Calculated properties

interstitial Ir in amorphous AlN (charge +1, mean over cells) was studied in PBEsol on r2SCAN geometries (remark: not checked against measurements; a learned potential made the glass; a lower path may be missing; an electronic state is unsure), where its migration barrier over 10 Å from the lowest-energy site equals 3.51 eV.
Within HSE06 on r2SCAN geometries, the 12 In atoms in amorphous In-Ga-Zn-O (In:Ga:Zn = 1:4:1) (defect-free, quenched sample 5) (remark: such values missed their lab check, which had only other elements; a learned potential made the glass) is found to have an absolute indium-115 quadrupolar coupling C_Q averaged over all indium atoms of 238 MHz, a ⟨abs(C_Q)⟩ of ¹¹⁵In over the 7 sites with 5 In–O bonds each of 268 MHz and a ⟨abs(C_Q)⟩ of ¹¹⁵In over the 4 sites with 6 In–O bonds each of 197 MHz.
Within optB86b-vdW on r2SCAN geometries, vacancy-mediated Zn diffusion in dinickel silicide (Ni2Si) [Pnma] (on Ni's site, paired with a vacancy of Ni, axes b < a < c) (remark: not checked against measurements; activation energies built on it missed their lab check) is found to have an energy barrier for migration parallel to [010] of 1.15 eV, an upper bound on the barrier to 3D long-range migration, E_m of 1.33 eV and a peak energy of the highest impurity–vacancy exchange step, measured from the most strongly bound impurity–vacancy pair of 1.11 eV.
Within LDA, Zr-substituted perovskite PbTiO3 (6 Zr on Ti sites per 8 formula units) (one quasi-random cell, stress-free, space group Cc, pseudocubic axes a ≤ b ≤ c) (remark: the same calculation in PBEsol on the r2SCAN+rVV10 structure missed its lab check) is found to have an ε_∞ along a of 6.61, a high-frequency dielectric constant along b of 6.61 and a clamped-ion dielectric constant in the c direction of 6.51.